Simulation summary

Formula, Symmetry, Case, Functional, Remark, Formation energy [eV]
Li₃AlGa₂S₃Se₃, Cm, "neutral Li vacancy (VLi) (site 2 of 2), 36-atom host supercell, chemical potentials taken from the elemental phases", rVV10, -, 2.47
rhombohedral AlLaO3, R-3c, "neutral La vacancy, 40-atom cell, from the pure elements", LDA, doubtful: it includes the strain energy of another functional's geometry, 12.90
InAlPAs, R3m, "neutral As self-interstitial (Asᵢ), biaxially strained by -1.5% in the (0001) plane (ordered-cell indices), supercell of 28 atoms, chemical potentials of the pure elements", PET-OMat-S (machine-learned potential), -, 2.58
MgSc₄CdAl₂, R3̄m, "neutral Sc on the Al site (ScAl), 32-atom host supercell, chemical potentials taken from the elemental phases", PET-MAD-S 1.6 (machine-learned potential), -, 1.43
stishovite (silica), -, "neutral O self-interstitial (Oᵢ), 48-atom supercell, O-rich conditions", rev-vdW-DF2, doubtful: it includes the strain energy of another functional's geometry, 5.52
MgHfTa₂O₈, P2, "neutral Li interstitial (Liᵢ), 24-atom host supercell, chemical potentials taken from the elemental phases", PBE, -, 0.44
rutile tin dioxide, P4₂/mnm, "neutral O self-interstitial (Oᵢ), 24-atom supercell, Sn-rich conditions", PBE+D3, -, 4.57
MgPbSeTe, R3m, "neutral Cu interstitial (Cuᵢ), 28-atom host supercell, chemical potentials taken from the elemental phases", SevenNet-l3i5 (machine-learned potential), -, 0.43
phenacite-type germanium nitride, -, "neutral N vacancy (VN) (site 1 of 2), 28-atom supercell, N-rich conditions", PBEsol, doubtful, 2.60
YNbO₄ (yttrium niobate), P2/c, "neutral O vacancy (VO) (4-fold site), 24-atom host supercell, chemical potentials taken from the elemental phases", r²SCAN, doubtful: it includes the strain energy of another functional's geometry, 6.10
Sc2InAlN4, Cm, "neutral Sc vacancy (site 2 of 2), 32-atom cell, from the pure elements", LDA, doubtful: it includes the strain energy of another functional's geometry, 9.71
CsLiSO₄ (cesium lithium sulfate), P6₃, "neutral O vacancy (VO) (5-fold site), 28-atom host supercell, chemical potentials taken from the elemental phases", PBE, -, 3.07
GeSb₂Se₂Te₂, -, "neutral Se vacancy (VSe) (6-fold site) in a sheet, 28-atom host supercell, chemical potentials taken from the elemental phases", PBE, -, 1.57
W2C, Pbcn, "neutral N interstitial, 24-atom cell, W-rich", PET-OMAD-S (machine-learned potential), -, 0.74
PbHCl, P6₃/mmc, "neutral H vacancy (VH), 24-atom host supercell, chemical potentials taken from the elemental phases", r²SCAN, doubtful: it includes the strain energy of another functional's geometry, -0.19
Sn₂S₃Te, P3m1, "neutral Te on the Sn site (TeSn) (next to 6 S), 24-atom host supercell, chemical potentials taken from the elemental phases", LAK, doubtful: it includes the strain energy of another functional's geometry, 2.04